Simulation summary

Q: What does revTPSS give for W₂MnRu in Fm3̄m (remark: doubtful)?
A: The Fermi velocity averaged over the Fermi surface is 2.949 10⁵ m/s.

Q: What does HSE06 hybrid DFT give for Y4S2TeSeH4 in C2/m (on the lattice of La4S2TeSeH4)?
A: The calculated VBM–CBM gap is 2.5 eV.